Relaxed structures from a DFT study of interstitial Ge near the interface of HfO2/SiO2 on Si0.75Ge0.25(001) strained to Si

They can include metastable forms and reference structures, such as a clean host or a free molecule. Learned potentials proposed many of the starting structures, and made any amorphous part.

A periodic cell (Ge23H4Hf33O130Si100, charge -1, net moment 1 μB), relaxed in r2SCAN:
290
Lattice="10.8885 0 0 0 10.8885 0 1.0626 -0.3853 38.1647" pbc="T T T"
O 2.85 2.742 0.023
Si 8.319 3.513 0.006
O 8.314 8.15 0.101
Si 4.061 3.824 0.223
Ge 10.288 4.717 0.168
Si 9.505 9.25 0.202
Si 2.034 7.053 0.311
Si 4.072 9.434 0.333
Si 1.58 1.773 0.352
Si 7.19 7.025 0.414
Si 7.294 1.523 0.456
Si 0.257 8.112 1.505
Si 8.54 0.01 1.639
Ge 2.793 0.077 1.582
Si 5.622 2.674 1.62
Si 3.103 5.487 1.648
Ge 0.109 2.922 1.725
Ge 8.329 5.429 1.726
Ge 5.603 8.225 1.668
Si 4.252 1.366 3.01
Si 9.809 6.818 3.007
Si 1.495 9.524 2.985
Ge 7.065 9.607 3.022
Si 9.759 1.404 3.073
Si 6.924 4.051 3.066
Ge 1.646 4.188 3.065
Si 4.348 6.819 3.113
Si 0.234 0.037 4.415
Si 5.631 0.047 4.393
Si 8.348 2.734 4.409
Si 0.234 5.51 4.436
Si 2.913 8.212 4.375
Ge 8.433 8.178 4.422
Ge 2.971 2.745 4.458
Si 5.688 5.476 4.485
Si 1.572 1.38 5.826
Si 6.989 1.396 5.758
Si 4.309 4.144 5.817
Si 9.738 4.114 5.774
Si 7.043 6.832 5.84
Si 1.571 6.875 5.766
Si 4.292 9.557 5.778
Si 9.759 9.599 5.783
Ge 8.363 0.045 7.158
Si 2.968 0.055 7.171
Ge 5.644 2.745 7.168
Si 0.202 2.755 7.172
Ge 2.921 5.509 7.17
Si 8.424 5.488 7.177
Si 5.663 8.203 7.174
Ge 11.083 8.198 7.167
Si 4.298 1.393 8.585
Si 9.736 1.402 8.553
Si 1.55 4.13 8.551
Ge 7.024 4.144 8.565
Si 4.323 6.841 8.564
Si 9.732 6.836 8.591
Ge 1.585 9.589 8.564
Si 7.012 9.561 8.564
Si 11.043 0.027 9.922
Si 5.696 0.052 9.936
Si 2.955 2.816 9.903
Si 11.102 5.48 9.947
Si 8.368 8.213 9.944
Ge 8.369 2.727 9.982
Si 5.643 5.491 9.957
Ge 2.972 8.195 9.977
Si 1.559 1.423 11.141
Si 9.713 4.152 11.298
Si 1.562 6.827 11.341
Si 6.993 6.859 11.295
Si 4.38 9.592 11.3
Si 7 1.365 11.41
Si 4.314 4.137 11.365
Si 9.696 9.572 11.36
Ge 2.962 0.133 12.519
Ge 11.063 2.69 12.555
Ge 8.341 5.506 12.703
Si 2.979 5.552 12.713
Si 11.094 8.205 12.692
Si 8.338 0 12.809
Si 5.66 2.756 12.775
Ge 5.688 8.218 12.76
Ge 1.569 4.095 13.904
Si 1.647 9.62 13.885
Si 9.771 1.343 14.073
Si 4.288 1.352 14.092
Si 9.745 6.873 14.096
Si 6.99 4.13 14.166
Si 4.24 6.929 14.193
Ge 7.037 9.551 14.365
Si 2.64 2.517 15.244
Si 10.919 5.233 15.247
Si 0.545 0.198 15.308
Si 8.714 2.995 15.325
Si 3.257 8.785 15.358
Si 5.05 10.436 15.414
Si 5.844 5.777 15.453
Si 8.248 7.855 15.636
O 1.563 1.397 15.771
O 9.821 4.121 15.827
O 7.053 6.779 15.916
H 0.795 5.842 16.357
O 3.072 3.311 16.598
O 8.163 2.221 16.663
O 11.181 10.259 16.716
H 5.284 -0.025 16.825
O 2.466 8.653 16.832
O 5.122 5.405 16.875
O 8.894 8.091 17.14
Si 1.268 9.37 17.679
Si 2.591 3.39 18.134
O 6.459 3.542 18.094
Si 7.853 2.72 18.165
O 1.063 3.978 18.246
O 10.028 5.917 18.178
Si 5.306 4.659 18.282
Si 9.782 7.508 18.368
O 11.214 8.262 18.396
O 9.217 3.472 18.67
O 2.684 1.916 18.77
O 3.817 4.238 18.81
Si 10.496 4.493 18.812
O 1.958 10.271 18.839
O 7.467 1.484 19.113
O 5.94 5.591 19.453
Si 2.059 0.758 19.686
O 8.996 7.741 19.802
O 11.442 1.274 20.05
O 6.66 10.065 20.14
Si 7.526 0.541 20.407
O 10.722 4.733 20.388
O 9.118 0.244 20.617
O 2.915 0.563 21.04
Si 6.376 5.186 20.961
Si 10.383 1.026 21.218
O 7.819 4.527 21.238
Si 9.184 7.986 21.394
Hf 5.989 8.791 21.464
O 5.272 4.152 21.588
O 6.373 6.654 21.675
O 7.056 1.213 21.793
O 3.236 5.748 21.818
O 10.35 8.95 21.763
Hf 9.706 4.456 21.986
O 4.138 8.22 22.038
O 10.021 2.409 22.064
O 9.311 6.574 22.245
O 7.842 8.565 22.22
O 2.838 3.131 22.321
Si 3.875 4.355 22.343
O 1.538 7.689 22.306
O 11.045 0.275 22.497
Si 3.001 7.176 22.525
O 5.382 10.266 22.727
Hf 3.135 1.023 22.947
O 11.28 4.804 23.304
Hf 0.684 9.225 23.288
O 2.577 9.942 23.448
Hf 7.569 6.626 23.494
Hf 6.566 0.841 23.683
O 4.891 1.949 23.735
O 1.58 1.804 23.896
O 3.827 4.59 24.002
O 6.457 4.996 23.971
Hf 10.424 1.528 24.118
O 8.847 4.853 24.11
O 8.396 1.967 24.158
O 3.334 7.196 24.2
O 5.867 7.604 24.202
Hf 1.835 3.817 24.331
Hf 4.429 9.183 24.28
O 11.451 7.814 24.817
Hf 10.417 6.02 24.891
O 8.72 7.44 24.948
O 10.621 10.587 24.888
O 6.212 10.136 25.039
Hf 5.026 5.91 25.137
O 3.707 0.324 25.209
Hf 7.489 3.592 25.163
O 10.985 3.062 25.415
O 1.369 5.467 25.622
O 6.568 1.657 25.696
Hf 4.528 2.184 25.876
O 2.704 2.998 26.055
O 5.574 3.997 26.079
Hf 2.145 7.303 26.166
O 3.703 8.759 26.183
O 6.689 6.253 26.473
O 3.746 6.008 26.658
O 8.59 9.75 26.681
O 9.783 5.98 26.766
Hf 6.805 -0.259 26.905
Hf 8.286 7.566 26.943
Hf 10.508 10.403 26.946
O 1.441 0.759 26.995
O 1.265 9.102 27.022
O 7.983 3.737 27.053
Hf 3.005 10.459 27.058
O 9.908 1.435 27.181
Hf 0.923 2.696 27.315
O 4.679 0.871 27.502
O 6.471 8.8 27.694
Hf 6.496 4.893 28.04
O 1.937 6.89 28.224
O 9.956 7.924 28.183
O 7.251 1.117 28.34
O 10.373 3.895 28.356
Hf 8.861 2.474 28.532
O 2.223 3.771 28.471
O 4.89 3.65 28.597
Hf 3.364 5.447 28.646
O 8.011 6.142 28.695
Hf 9.942 5.831 28.913
O 5.208 6.367 28.989
O 2.751 9.714 29.017
O 10.604 10.315 29.024
Hf 0.818 8.491 29.135
Hf 5.582 1.862 29.359
O 0.902 1.849 29.492
Hf 5.732 8.308 29.52
O 7.285 3.452 29.551
O 5.396 10.479 29.808
O 3.706 1.498 30.036
O 11.062 6.909 30.265
O 9.261 1.86 30.42
Hf 2.329 2.953 30.359
O 2.884 5.091 30.527
O 7.354 8.131 30.476
Hf 10.881 0.468 30.739
Hf 3.592 10.359 30.669
O 9.522 4.643 30.904
O 4.374 8.457 31.013
O 0.895 9.341 31.038
O 5.823 2.502 31.382
Hf 7.908 3.229 31.549
O 1.922 0.846 31.747
O 1.03 3.667 31.814
Si 7.686 8.377 32.039
Si 10.548 4.473 32.136
O 3.475 3.364 32.215
O 7.058 4.917 32.218
O 9.151 7.839 32.325
Hf 11.146 7.846 32.302
O 7.43 9.94 32.329
O 9.85 0.067 32.416
O 2.371 7.193 32.397
Hf 2.489 5.168 32.617
Si 4.808 2.592 32.664
O 7.772 1.676 32.753
O 11.206 5.789 32.793
O 3.191 9.826 32.827
O 6.48 7.583 32.878
Si 8.357 0.205 33.021
O 4.239 1.101 33.014
Si 2.725 0.463 33.14
O 4.705 5.933 33.058
Hf 4.04 7.938 33.086
O 9.723 3.542 33.22
Si 6.352 5.929 33.228
O 5.409 3.316 33.992
O 11.195 8.691 34.083
O 1.901 0.76 34.456
O 8.143 -0.056 34.619
O 2.466 5.19 34.568
O 7.146 5.845 34.644
Si 9.924 3.345 34.895
O 3.425 7.62 34.938
O 11.472 2.851 35.22
O 8.793 2.307 35.38
O 9.517 4.814 35.427
O 9.291 7.398 35.358
O 3.45 2.532 35.454
Si 5.08 2.774 35.522
Si 10.771 8.095 35.521
O 6.134 1.518 35.598
Si 1.927 1.931 35.599
Si 8.446 6.039 35.619
Si 2.481 6.444 35.592
Si 7.72 1.094 35.677
O 11.852 6.943 35.865
O 5.451 3.752 36.769
O 10.834 9.174 36.758
O 2.965 5.902 37.033
O 1.854 1.228 37.05
O 7.804 6.081 37.102
O 7.924 0.495 37.153
H 5.768 9.619 37.281
H 8.195 3.772 37.533
O 4.043 7.927 38.027

A periodic cell (Ge23H4Hf33O130Si100, charge -1, net moment 1 μB), relaxed in r2SCAN:
290
Lattice="10.8885 0 0 0 10.8885 0 1.0626 -0.3853 38.1647" pbc="T T T"
O 2.901 2.637 0.041
O 8.325 8.085 0.139
Si 4.048 3.791 0.219
Si 9.478 9.234 0.223
Si 1.601 1.677 0.298
Si 2.051 7.072 0.283
Si 8.94 3.521 0.353
Si 7.191 6.957 0.419
Si 4.095 9.436 0.359
Si 7.438 1.72 0.481
Si 0.257 8.092 1.491
Ge 2.799 0.046 1.618
Si 8.509 0.011 1.633
Si 5.658 2.729 1.634
Ge 0.066 2.815 1.648
Si 3.052 5.454 1.61
Ge 8.243 5.322 1.74
Ge 5.594 8.166 1.661
Si 9.806 6.723 2.934
Si 4.286 1.35 2.987
Ge 1.578 4.147 3.009
Si 1.497 9.477 2.995
Ge 7.042 9.578 2.998
Si 9.772 1.318 3.111
Si 4.318 6.759 3.101
Si 6.885 4.044 3.159
Si 5.623 0.004 4.39
Ge 2.939 2.705 4.412
Si 8.346 2.687 4.414
Si 0.207 5.46 4.424
Ge 8.423 8.108 4.35
Si 2.904 8.156 4.373
Si 0.237 10.837 4.449
Si 5.629 5.442 4.525
Si 1.579 1.324 5.813
Si 6.987 1.341 5.754
Si 4.26 4.081 5.819
Si 9.735 4.061 5.776
Si 1.558 6.813 5.756
Si 7.042 6.792 5.823
Si 4.284 9.507 5.77
Si 9.745 9.498 5.767
Ge 8.355 -0.031 7.139
Si 2.962 0.002 7.168
Si 0.206 2.7 7.161
Ge 5.626 2.69 7.155
Si 8.411 5.438 7.172
Ge 2.895 5.455 7.178
Ge 11.069 8.123 7.166
Si 5.659 8.16 7.168
Si 9.736 1.337 8.53
Ge 1.572 9.531 8.55
Si 4.293 1.34 8.585
Si 1.536 4.072 8.557
Ge 7.009 4.09 8.554
Si 4.316 6.79 8.553
Si 9.723 6.772 8.598
Si 7.007 9.505 8.566
Si 5.689 0.001 9.937
Si 11.04 -0.028 9.915
Si 2.949 2.763 9.904
Si 5.634 5.439 9.95
Si 8.361 8.155 9.946
Ge 8.364 2.668 9.96
Si 11.091 5.42 9.955
Ge 2.965 8.145 9.966
Si 1.553 1.368 11.139
Si 9.702 4.086 11.295
Si 1.562 6.776 11.334
Si 6.985 6.803 11.293
Si 4.371 9.538 11.295
Si 7.002 1.315 11.403
Si 4.31 4.085 11.361
Si 9.697 9.516 11.356
Ge 2.958 0.082 12.52
Ge 11.059 2.633 12.555
Ge 8.332 5.449 12.701
Si 2.978 5.505 12.711
Si 11.097 8.154 12.688
Si 8.338 -0.051 12.806
Si 5.662 2.705 12.77
Ge 5.682 8.166 12.754
Ge 1.564 4.046 13.897
Si 1.643 9.571 13.889
Si 4.288 1.307 14.088
Si 9.767 1.296 14.077
Si 9.743 6.824 14.086
Si 6.981 4.079 14.171
Si 4.235 6.889 14.194
Ge 7.034 9.499 14.357
Si 2.642 2.48 15.243
Si 10.918 5.189 15.24
Si 0.545 0.157 15.311
Si 8.71 2.949 15.33
Si 3.257 8.748 15.367
Si 5.054 10.393 15.411
Si 5.839 5.739 15.455
Si 8.251 7.811 15.631
O 1.572 1.352 15.763
O 9.817 4.079 15.816
O 7.067 6.723 15.908
H 0.796 5.8 16.348
O 3.068 3.285 16.591
O 8.174 2.182 16.675
O 11.184 10.23 16.723
H 5.29 -0.067 16.821
O 2.477 8.638 16.845
O 5.105 5.399 16.876
O 8.899 8.064 17.128
Si 1.274 9.351 17.694
Si 2.595 3.368 18.132
O 6.482 3.557 18.06
Si 7.86 2.713 18.168
O 1.071 3.966 18.248
O 10.027 5.898 18.172
Si 5.312 4.651 18.283
Si 9.784 7.489 18.368
O 11.22 8.235 18.394
O 9.23 3.455 18.669
O 2.682 1.891 18.759
O 3.828 4.208 18.805
Si 10.504 4.481 18.819
O 1.951 10.255 18.856
O 7.441 1.5 19.127
O 5.94 5.584 19.452
Si 2.056 0.75 19.697
O 9.001 7.742 19.796
O 11.442 1.276 20.055
O 6.654 10.079 20.152
Si 7.52 0.554 20.42
O 10.728 4.735 20.39
O 9.115 0.266 20.612
Si 6.382 5.204 20.966
O 2.913 0.571 21.05
Si 10.379 1.043 21.224
O 7.826 4.545 21.237
Si 9.194 8.005 21.388
Hf 5.987 8.814 21.489
O 5.278 4.174 21.599
O 6.381 6.677 21.667
O 10.365 8.967 21.746
O 7.06 1.229 21.805
O 3.243 5.772 21.826
Hf 9.711 4.476 21.995
O 4.131 8.245 22.02
O 10.023 2.43 22.063
O 9.319 6.594 22.242
O 7.856 8.586 22.218
O 2.847 3.154 22.328
O 1.537 7.706 22.321
Si 3.881 4.38 22.354
O 11.031 0.293 22.506
Si 3.005 7.202 22.53
O 5.372 10.3 22.741
Hf 3.143 1.046 22.957
O 11.286 4.829 23.307
Hf 0.683 9.249 23.293
Hf 7.579 6.659 23.495
O 2.575 9.965 23.458
Hf 6.569 0.87 23.697
O 4.896 1.982 23.743
O 1.582 1.827 23.895
O 3.831 4.619 24.01
O 6.463 5.033 23.973
Hf 10.427 1.554 24.129
O 8.854 4.884 24.112
O 8.4 1.999 24.163
O 3.345 7.231 24.205
O 5.872 7.644 24.185
Hf 1.837 3.843 24.337
Hf 4.428 9.22 24.3
O 11.456 7.848 24.829
Hf 10.424 6.052 24.896
O 8.726 7.476 24.945
O 10.625 10.614 24.897
O 6.218 10.17 25.049
Hf 5.033 5.946 25.139
O 3.713 0.355 25.213
Hf 7.494 3.627 25.169
O 10.992 3.091 25.418
O 1.375 5.5 25.626
O 6.574 1.694 25.703
Hf 4.534 2.221 25.882
O 2.71 3.028 26.059
O 5.581 4.034 26.077
Hf 2.151 7.335 26.179
O 3.71 8.794 26.199
O 6.691 6.301 26.472
O 3.754 6.041 26.662
O 8.595 9.79 26.685
O 9.785 6.021 26.766
Hf 6.814 -0.213 26.916
Hf 8.295 7.609 26.945
O 1.446 0.794 26.996
O 1.278 9.14 27.034
Hf 10.514 10.439 26.958
O 7.989 3.785 27.056
Hf 3.009 10.495 27.077
O 9.91 1.472 27.188
Hf 0.93 2.733 27.327
O 4.687 0.911 27.505
O 6.473 8.851 27.705
Hf 6.506 4.944 28.047
O 1.951 6.93 28.234
O 9.969 7.97 28.179
O 7.26 1.164 28.345
O 10.381 3.941 28.349
Hf 8.871 2.522 28.542
O 2.231 3.811 28.475
O 4.899 3.705 28.594
Hf 3.38 5.484 28.655
O 8.016 6.203 28.694
Hf 9.947 5.875 28.919
O 5.216 6.422 29
O 2.757 9.778 29.041
O 10.612 10.357 29.029
Hf 0.829 8.535 29.146
Hf 5.591 1.913 29.364
O 0.901 1.893 29.483
Hf 5.739 8.368 29.532
O 7.292 3.5 29.552
O 5.408 10.543 29.828
O 3.708 1.557 30.025
O 11.066 6.954 30.268
O 9.271 1.912 30.429
Hf 2.323 2.992 30.366
O 2.891 5.123 30.533
O 7.358 8.211 30.497
Hf 10.887 0.51 30.747
Hf 3.601 10.435 30.699
O 9.517 4.71 30.865
O 4.375 8.521 31.018
O 0.882 9.383 31.047
O 5.825 2.554 31.377
Hf 7.907 3.268 31.563
O 1.918 0.897 31.741
O 1.011 3.713 31.808
Si 10.53 4.531 32.107
Si 7.683 8.411 32.069
O 3.472 3.401 32.236
O 7.043 4.957 32.215
O 9.144 7.855 32.341
Hf 11.139 7.89 32.31
O 9.848 0.09 32.41
O 2.365 7.23 32.384
O 7.427 9.96 32.423
Hf 2.48 5.205 32.615
O 7.765 1.694 32.743
Si 4.809 2.618 32.664
O 11.194 5.832 32.786
O 3.154 9.872 32.838
O 4.243 1.112 32.947
O 6.465 7.609 32.881
Si 8.373 0.242 33.052
O 4.69 5.969 33.077
Hf 4.032 7.991 33.064
Si 2.706 0.523 33.163
O 9.648 3.615 33.161
Si 6.338 5.959 33.236
O 5.448 3.305 33.994
O 11.173 8.712 34.104
O 1.908 0.878 34.462
O 2.436 5.25 34.564
O 7.144 5.873 34.649
O 8.232 0.036 34.667
Si 9.865 3.39 34.843
O 3.409 7.704 34.917
O 11.338 2.765 35.109
O 3.497 2.506 35.427
O 8.63 2.503 35.357
O 9.568 4.878 35.394
O 9.265 7.434 35.401
Si 5.096 2.753 35.52
Si 10.75 8.123 35.542
O 6.123 1.476 35.621
Si 8.451 6.048 35.617
Si 2.486 6.521 35.561
Si 7.734 1.186 35.692
Si 1.908 2.04 35.687
O 11.859 6.995 35.901
H 1.851 3.398 36.793
O 5.471 3.722 36.783
O 10.786 9.189 36.789
O 1.941 1.032 36.999
O 3.05 5.972 36.97
O 7.836 5.981 37.115
O 8.057 0.703 37.189
H 5.82 9.652 37.337
Ge 1.055 4.349 37.915
O 4.046 7.965 38.027

A periodic cell (Ge23H4Hf33O130Si100), relaxed in r2SCAN:
290
Lattice="10.8885 0 0 0 10.8885 0 1.0626 -0.3853 38.1647" pbc="T T T"
O 2.884 2.67 0.069
Si 4.038 3.821 0.217
O 8.33 8.08 0.154
Si 9.474 9.239 0.21
Si 1.606 1.684 0.311
Si 2.028 7.095 0.278
Si 4.093 9.445 0.336
Si 8.994 3.57 0.387
Si 7.191 6.954 0.421
Si 7.438 1.74 0.476
Si 0.251 8.125 1.499
Si 8.498 0.025 1.627
Ge 2.811 0.056 1.611
Si 5.652 2.759 1.631
Si 3.05 5.488 1.615
Ge 5.592 8.182 1.646
Ge 0.085 2.788 1.714
Ge 8.236 5.345 1.786
Si 9.797 6.764 2.946
Si 4.284 1.372 2.979
Ge 1.579 4.195 3.022
Si 1.49 9.511 2.994
Ge 7.024 9.599 2.994
Si 9.726 1.329 3.13
Si 4.313 6.796 3.1
Si 6.858 4.073 3.18
Si 0.232 -0.01 4.449
Si 5.612 0.029 4.391
Ge 2.94 2.734 4.402
Si 8.323 2.718 4.437
Si 0.193 5.496 4.431
Ge 8.411 8.144 4.356
Si 2.893 8.189 4.375
Si 5.609 5.477 4.537
Si 1.571 1.366 5.815
Si 6.969 1.36 5.769
Si 4.242 4.115 5.827
Si 9.724 4.093 5.783
Si 1.551 6.845 5.761
Si 7.027 6.829 5.827
Si 4.272 9.538 5.774
Si 9.729 9.537 5.769
Si 2.952 0.036 7.17
Ge 8.344 -0.001 7.151
Ge 5.609 2.719 7.159
Si 11.083 2.732 7.169
Ge 2.88 5.485 7.188
Si 8.397 5.472 7.173
Si 5.645 8.191 7.174
Ge 11.06 8.16 7.165
Si 9.725 1.369 8.537
Si 4.28 1.37 8.589
Si 1.522 4.103 8.565
Ge 6.995 4.12 8.553
Si 4.304 6.821 8.558
Si 9.711 6.807 8.595
Si 6.994 9.534 8.572
Ge 1.561 9.564 8.551
Si 5.676 0.03 9.94
Si 11.027 0.001 9.918
Si 2.936 2.792 9.908
Si 8.349 8.183 9.95
Ge 8.35 2.7 9.962
Si 5.622 5.468 9.953
Si 11.077 5.454 9.957
Ge 2.952 8.176 9.968
Si 1.542 1.395 11.142
Si 9.689 4.117 11.296
Si 1.549 6.807 11.335
Si 6.974 6.829 11.297
Si 4.361 9.565 11.299
Si 6.988 1.343 11.405
Si 4.298 4.112 11.365
Si 9.684 9.543 11.36
Ge 2.947 0.108 12.52
Ge 11.047 2.662 12.554
Si 2.965 5.533 12.71
Ge 8.32 5.475 12.706
Si 11.084 8.181 12.69
Si 8.325 -0.024 12.806
Si 5.649 2.731 12.772
Ge 5.671 8.192 12.757
Ge 1.553 4.072 13.895
Si 1.633 9.596 13.886
Si 4.276 1.33 14.088
Si 9.757 1.32 14.073
Si 9.732 6.849 14.088
Si 6.971 4.102 14.172
Si 4.224 6.911 14.193
Ge 7.023 9.523 14.359
Si 2.63 2.502 15.242
Si 10.909 5.212 15.243
Si 0.533 0.177 15.31
Si 8.701 2.969 15.33
Si 3.245 8.768 15.363
Si 5.042 10.415 15.412
Si 5.826 5.758 15.457
Si 8.241 7.833 15.635
O 1.557 1.376 15.753
O 9.807 4.101 15.809
O 7.051 6.749 15.896
H 0.792 5.822 16.347
O 3.06 3.306 16.584
O 8.165 2.192 16.666
O 11.174 10.244 16.715
H 5.281 -0.043 16.82
O 2.46 8.645 16.832
O 5.099 5.412 16.876
O 8.888 8.075 17.129
Si 1.262 9.36 17.688
O 6.467 3.556 18.048
Si 2.587 3.379 18.129
Si 7.85 2.718 18.164
O 1.061 3.972 18.236
O 10.021 5.906 18.162
Si 5.304 4.655 18.281
Si 9.775 7.495 18.367
O 11.208 8.246 18.388
O 2.679 1.899 18.746
O 9.219 3.464 18.658
O 3.819 4.219 18.801
Si 10.495 4.487 18.811
O 1.95 10.263 18.841
O 7.437 1.501 19.119
O 5.941 5.583 19.448
Si 2.057 0.756 19.686
O 8.992 7.737 19.794
O 11.444 1.279 20.046
O 6.658 10.073 20.139
Si 7.522 0.548 20.408
O 10.723 4.736 20.381
O 9.118 0.26 20.595
O 2.918 0.569 21.035
Si 6.382 5.193 20.961
Si 10.38 1.036 21.212
O 7.826 4.535 21.23
Si 9.19 7.995 21.387
Hf 5.991 8.803 21.472
O 5.279 4.16 21.589
O 6.38 6.665 21.665
O 10.362 8.957 21.74
O 7.065 1.218 21.798
O 3.245 5.759 21.817
Hf 9.71 4.466 21.988
O 4.14 8.232 22.033
O 10.022 2.42 22.056
O 9.317 6.584 22.239
O 7.851 8.577 22.215
O 2.847 3.142 22.319
Si 3.883 4.366 22.344
O 1.541 7.697 22.307
O 11.034 0.283 22.492
Si 3.006 7.186 22.524
O 5.38 10.284 22.73
Hf 3.143 1.034 22.944
O 11.287 4.817 23.3
Hf 0.686 9.236 23.281
O 2.577 9.955 23.446
Hf 7.576 6.642 23.491
Hf 6.571 0.854 23.686
O 4.897 1.964 23.736
O 1.584 1.815 23.887
O 3.834 4.602 24.002
O 6.464 5.012 23.969
Hf 10.428 1.541 24.114
O 8.854 4.867 24.106
O 8.402 1.984 24.157
O 3.341 7.21 24.2
O 5.873 7.621 24.192
Hf 1.84 3.829 24.326
Hf 4.431 9.198 24.282
O 11.457 7.83 24.816
Hf 10.426 6.035 24.887
O 8.728 7.457 24.941
O 10.629 10.602 24.886
O 6.218 10.15 25.04
Hf 5.033 5.926 25.134
O 3.712 0.338 25.207
Hf 7.497 3.609 25.164
O 10.993 3.076 25.41
O 1.375 5.482 25.62
O 6.575 1.674 25.697
Hf 4.536 2.203 25.872
O 2.711 3.013 26.051
O 5.583 4.014 26.078
Hf 2.151 7.318 26.165
O 3.71 8.775 26.185
O 6.696 6.274 26.471
O 3.754 6.023 26.659
O 8.6 9.77 26.675
O 9.786 5.998 26.762
Hf 6.818 -0.238 26.903
Hf 8.296 7.587 26.935
Hf 10.518 10.423 26.942
O 1.449 0.778 26.995
O 1.275 9.12 27.023
O 7.991 3.758 27.056
Hf 3.013 10.477 27.057
O 9.917 1.455 27.181
Hf 0.932 2.716 27.309
O 4.686 0.893 27.501
O 6.487 8.821 27.695
Hf 6.506 4.917 28.039
O 1.943 6.906 28.226
O 9.968 7.943 28.177
O 7.262 1.138 28.337
O 10.383 3.916 28.353
Hf 8.873 2.496 28.531
O 2.233 3.789 28.47
O 4.9 3.674 28.597
Hf 3.375 5.467 28.644
O 8.016 6.173 28.697
Hf 9.948 5.854 28.906
O 5.219 6.392 28.994
O 2.757 9.738 29.021
O 10.612 10.335 29.022
Hf 0.827 8.512 29.132
Hf 5.595 1.886 29.351
O 0.907 1.868 29.491
Hf 5.763 8.332 29.522
O 7.292 3.47 29.552
O 5.412 10.499 29.807
O 3.719 1.52 30.034
O 11.063 6.932 30.268
O 9.266 1.878 30.426
Hf 2.337 2.966 30.354
O 2.896 5.104 30.529
O 7.376 8.192 30.504
Hf 10.889 0.487 30.736
Hf 3.606 10.387 30.666
O 9.524 4.665 30.89
O 4.393 8.478 31.007
O 0.894 9.359 31.039
O 5.839 2.51 31.384
Hf 7.916 3.236 31.548
O 1.93 0.866 31.741
O 1.034 3.685 31.81
Si 10.554 4.498 32.116
Si 7.701 8.395 32.073
O 3.487 3.378 32.224
O 7.063 4.922 32.227
Hf 11.154 7.861 32.291
O 9.866 0.08 32.424
O 2.384 7.204 32.379
O 9.161 7.841 32.353
O 7.443 9.944 32.434
Hf 2.495 5.18 32.602
Si 4.818 2.596 32.66
O 7.786 1.69 32.773
O 11.215 5.806 32.785
O 3.19 9.841 32.815
O 6.49 7.584 32.891
O 4.25 1.105 33.002
Hf 4.057 7.958 33.047
Si 8.389 0.23 33.058
Si 2.728 0.479 33.138
O 4.715 5.943 33.086
O 9.714 3.578 33.203
Si 6.363 5.932 33.239
O 5.427 3.302 34
O 11.2 8.679 34.099
O 1.913 0.786 34.453
O 2.452 5.23 34.564
O 8.238 0.027 34.68
O 7.177 5.833 34.654
Si 9.924 3.377 34.866
O 3.415 7.694 34.91
O 11.418 2.775 35.189
O 8.704 2.479 35.401
O 9.616 4.858 35.435
O 9.277 7.413 35.41
O 3.473 2.496 35.461
Si 5.088 2.755 35.519
Si 2.496 6.51 35.547
Si 10.765 8.1 35.532
O 6.142 1.502 35.635
Si 1.927 1.938 35.635
Si 8.478 6.02 35.622
Si 7.751 1.189 35.69
O 11.863 6.964 35.914
O 5.442 3.737 36.779
O 10.792 9.176 36.779
O 1.918 1.062 37.02
H 1.914 3.497 37.012
O 3.04 5.975 36.977
O 7.86 5.952 37.124
O 8.057 0.715 37.198
H 5.809 9.662 37.31
Ge 1.082 4.409 38.013
O 4.038 7.976 38.022
